DFT-HSE06 predicts that TaCo2B4 (Immm) (remark: doubtful: it includes the strain energy of another functional's geometry) has a formation energy from the elements of -0.4 eV/atom.
vdW-DF-C09 predicts that Zn3MgGe2O8 (R-3m) has a formation energy from the elements of -1.9 eV/atom.
DFT-HSE06 predicts that Ti4C2O (C2/m) (remark: doubtful: it includes the strain energy of another functional's geometry) has a formation energy from the elements of -1.4 eV/atom.
optB88-vdW predicts that In4ScN5 (Cm) (remark: doubtful: it includes the strain energy of another functional's geometry) has a formation energy from the elements of -0.5 eV/atom.
BEEF-vdW predicts that La2YGa6 (R-3m) has a formation energy from the elements of -0.7 eV/atom.
SCAN gives KCrS2 (P-3m1) (remark: doubtful: it includes the strain energy of another functional's geometry) a formation energy from the elements of -1.3 eV/atom.
DFT-r2SCAN predicts that Ba2Ag2Al2GaSn3 (C2) has a formation energy from the elements of -0.4 eV/atom.
rev-vdW-DF2 predicts that HfZrH4S4 (C2/m) has a formation energy from the elements of -1.0 eV/atom.